Simulation summary

Formula; Symmetry; System; Method; Remark; Result
Sc3Se2S; Immm; +1% uniaxial strain along [001]; SevenNet-0 (machine-learned potential); -; V/N 20 Å³/atom
Na2HOBr; P21/m; -; DFT (r2SCAN); -; electron effective mass 0.38 m₀
HfZrMoRh; P4mm; -; optB88-vdW; without LO-TO splitting; maximum zone-center phonon frequency (no LO-TO splitting) 212 cm-1
Na2TaBiO6; R3; -; DFT (r2SCAN); -; hole effective mass (harmonic mean over directions) 3.703 m₀